DFT results

Formula; Space group; System; Method; Remark; ΔEf [eV/atom]; experimental value
Ca4AsS2Cl; #139; -; GGA-PBEsol; -; -1.94; -
PdPtNi2Si4; #1; P1 atomic arrangement with 33% mixed pairs; BEEF-vdW; doubtful: it includes the strain energy of another functional's geometry; -0.47; -
Re3Fe3Ga2; #47; -; r2SCAN meta-GGA; doubtful: it includes the strain energy of another functional's geometry; 0.12; -
Ni7Pd2; P-62m; -; DFT-LDA; doubtful: it includes the strain energy of another functional's geometry; 0.15; -
CuAuSn6; #148; -; GGA-PBEsol; -; -0.04; -
ordered Cd0.5Hg0.5Se0.25Te0.75; #156; -; GGA-PBEsol; -; -0.28; -
TiNbMn2; #123; -; SevenNet-0 (machine-learned potential); -; -0.26; -
MnFeCo2Ni4; #25; -; GGA-PBEsol; -; -0.04; -
CuSnS3; #11; -; rev-vdW-DF2; -; -0.30; -
Pt5Cu2Al7; Cmmm; -; PET-OMat-S (machine-learned potential); -; -0.76; -
Nb5WC3N3; #156; -; PET-OMAD-S (machine-learned potential); -; -0.77; -
WC (tungsten carbide); #194; -; r2SCAN meta-GGA; -; 0.02; WC (P-6m2): formation enthalpy = -40.2 kJ/mol (298 K)